Crystal  System  Functional  Remark  2D electric polarization along the upward surface normal [pC/m]  out-of-plane electrostatic potential difference Δφ, vacuum above minus below [V]
single CuInP2S6-type layer of CuInP2Se6  biaxial strain: -2%, relaxed, initial structure: polar, dipole: up  HSE06 on r²SCAN+rVV10 geometries  not checked against measurements  3.32  0.375
2D α-In2Se3-like AlGaS2Se with the bottom-to-top atomic sequence S-Al-Se-Ga-S  relaxed from a polar starting structure with the fourfold-coordinated metal at the bottom and the sixfold-coordinated one on top  HSE06 on r²SCAN+rVV10 geometries  not checked against measurements; another form is lower than the polar one  -15.49  -1.750